Within HISS, the (111) face of In2 Rh1 [Fm-3m] (10.9 Å slab) (remark: doubtful) is found to have a work function of 4.08 eV.
A neutral Pt vacancy (V(Pt)) (site 4 of 4) in Hf1 Pt9 Sc2 [P4/mmm] (24-atom simulation cell) was studied in DFT (LDA), where its density of states within about 0.4 eV of the Fermi level equals 0.513 states/eV per atom.
A B substitutional on In (B(In)) in zinc-blende InP (on 1 of 16 sublattice sites) was studied in DFT-HSE06, where its calculated widest gap near the Fermi level equals 1.404 eV and its calculated gap between filled and empty levels equals 1.404 eV. As measured, undoped InP (zincblende, F-43m) has a band gap of 1.42 eV (direct).
Within DFT-r2SCAN, the (11-20) face of Co1 Ru2 [P-6m2] (5.3 Å slab) (remark: doubtful) is found to have a density of states within about 0.2 eV of the Fermi level of 1.026 states/eV per atom, a spin polarisation near the Fermi level of -10.00 % and a largest spin moment on one atom of 2.150 μB.
Within MACE-MPA-0 (machine-learned potential), a Ru substitutional on Rh (Ru(Rh)) in A15 Cr3Rh [Pm-3n] (on 1 of 8 sublattice sites) is found to have a substitution energy of 0.11 eV.
Within DFT-HSE06, the (100) face of Fe4 Si2 Y1 [P4_2/mnm] (3.5 Å slab) (remark: doubtful) is found to have a spin polarisation near the Fermi level of -34.84 %.
The (001) face of C3 Sc2 W2 [C2/m] (15.5 Å slab) was studied in HSE12, where its work function equals 4.49 eV.
Al5 Ba3 Sn1 Sr2 [P-6m2] was studied in DFT (LDA) (remark: doubtful), where its density of states within about 0.4 eV of the Fermi level equals 0.494 states/eV per atom.
A Cr substitutional on Zn (Cr(Zn)) in 2H-ZnS (5.56% Cr doping) was studied in MS1, where its net spin moment of the cell equals 4.001 μB and its largest spin moment on one atom equals 3.606 μB.
The (110) face of Al1 Nb3 Ru4 [P4/mmm] (4.3 Å slab) was studied in r2SCAN+SOC, where its work function equals 4.51 eV.
As1 Fe2 Nb1 P1 Zr1 [Pmn2_1] was studied in HSE03, where its density of states within about 0.4 eV of the Fermi level equals 0.487 states/eV per atom.
The (0001) face of Al4 Rh3 [R-3m] (13.4 Å slab) was studied in r2SCAN+D3(BJ)-ATM, where its surface energy equals 1.82 J/m².